Calculated properties

formula  symmetry  system  measured  method  remark  computed band gap [eV]
Sc4RhAu2Ag  R-3m  -  -  HISS  -  0.00
La6BiSbO6  Cm  -  -  hybrid DFT (HSE06)  -  1.16
Ta2WPt  Ama2  -  -  hybrid DFT (HSE06)  -  0.00
SnSiO4  Pc, monoclinic  -  -  DFT (r2SCAN)  -  3.44
FrOsF6  R-3  -  -  hybrid DFT (HSE06)  -  3.69
Pd5Zn4Al intermetallic  P4/mmm, tetragonal  (110) facet, 8.8 Å film  -  HSE12s  -  0.00
iron silicide (FeSi)  Pm-3m, cubic  (110) facet, 9.7 Å film  bulk FeSi (B20, P213): band gap = 0.05 eV (at low temperature, approximate)  HISS  -  0.00
manganese nickel selenide (MnNiSe3)  R-3, rhombohedral  (10-11) facet, 10.1 Å film  -  rMS-RPBEl  doubtful  0.00
scandium silver tin silicide (Sc10Ag8SnSi)  I4/mmm, tetragonal  -  -  DFT-PBEsol  -  0.00
Al3PAs2  Cmc21, orthorhombic  (110) facet, 11.9 Å film  -  TPSS  -  1.81
ScPdGa intermetallic  P-6m2, hexagonal  -  -  DFT-PBEsol  -  0.00
platinum titanium silicide (Pt4TiSi3)  Cmm2, orthorhombic  -  -  HSE03  -  0.00